First-principles data

- AgGa₆ (P4/mmm, no. 123), Al_Ga defect (12-fold site), 1 in 24: DFT-HSE06 substitution energy -0.1 eV
- Nb2MoReSe8 (Pmm2): r2SCAN+SOC density of states within about 0.4 eV of the Fermi level 0.467 states/eV per atom